DFT results

DFT (r2SCAN) run on Y2NS [R-3m] finished: phonon-limited resistivity at 300 K along the best direction in r2SCAN = 29.16 μΩ cm, product of density and phonon-limited resistivity at 300 K = 165.7 μΩ cm g/cm³
r2SCAN+rVV10 run on RaSrNH [R-3m] finished: formation energy = -0.67 eV per atom
DFT (r2SCAN) run on BaPdAs [P63/mmc, #194] finished: volume = 26.2 Å³ per atom
DFT (r2SCAN) run on SnGeO4 [P2/c, #13] finished: volume = 10.4 Å³ per atom
r2SCAN, for the best-conducting or the mean polarisation run on CrB-type ScSi [Cmcm, #63] (remark: above a zero of ε1 at 1.55 eV that is too damped to count) finished: energy of the lowest plasmon for the best-conducting or the mean polarisation = 16.32 eV
PBEsol against the same mixture run on Mg2PdIn2 [P4/mmm], compare: mixture finished: energy in PBEsol above the mixture of its competing phases = 27 meV per atom
r2SCAN+rVV10 run on BaCuBr3 [Cc, #9] finished: static dielectric constant = 8.0
r2SCAN+rVV10 with independent particles and HSE06's gap, where absorption reaches 1 per μm run on SiCN [Pbcn, #60] (remark: by direct transitions alone, 0.02 eV above the indirect gap) finished: photon energy at which absorption reaches 1 per μm = 1.88 eV